Calculated properties

## SiH3N(CH3)2* ⟶ N(CH3)2* + SiH3* on Ni/Si-terminated NiSi(111) with a Cp areal density of 1.9 per nm², 1.54 nm² surface supercell
rev-vdW-DF2 results
remark: a lower path, on which other bonds change too, may exist
transition-state N–Si bond length for the bond being broken: 2.02 Å
imaginary frequency of the transition state (magnitude, rigid slab): 138 1/cm
q_Bader(ads) at the TS: -0.41 e
zero-point energy correction to the forward activation energy: -0.01 eV